{"formula": "short-circuited SrMoO3/PbZr0.5Ti0.5O3/SrMoO3 (001) capacitor with a tetragonal P4mm film and MoO2-terminated electrodes", "case": "17 cation planes thick, ending in PbO, ordered alloy, cubic perovskite SrMoO3 strained to fit the film, abrupt single-domain model", "xc": "TASK on r²SCAN+rVV10 geometries", "remark": "not checked against measurements; sensitive to spin; carriers spilled into the film in r2SCAN+rVV10, so barriers and fields reflect a pinned band edge, not the interface", "electric field in the film perpendicular to the interfaces (positive in the polarisation direction) [MV/cm]": -4.5}